Ba1 Ce1 O3 (Pnma) by r2SCAN → decomposition energy ΔEd (compound minus competing phases) -39 meV per atom
Ba2 C2 F3 O6 Y1 (Pbcn) by r2SCAN → incompressibility 75 GPa
Cu4 Lu5 N20 Zr10 (Cm) by a learned potential, on a structure that the potential relaxed and DFT didn't → V_MLIP (MLIP-relaxed geometry, not DFT-relaxed) 12.69 A^3/atom, energy of formation ΔEf from a machine-learned interatomic potential at the geometry optimized with that potential rather than DFT -1.442 eV/atom, MLIP energy above competing phases (MLIP-relaxed structure, no DFT relaxation) 115 meV per atom
LuNi4Si (Cmmm), (110) surface by RPBE (remark: on the LuNi side of (110), nearest to Ni) → RPBE activation energy for N2 dissociation from the gas phase 0.58 eV, RPBE energy barrier for N2 dissociation from the molecularly adsorbed state 1.50 eV, transition-state energy ETS for dissociative adsorption of N2 with the RPBE functional 0.58 eV, E_ads(dissociated N2, adjacent fragments, RPBE) -0.13 eV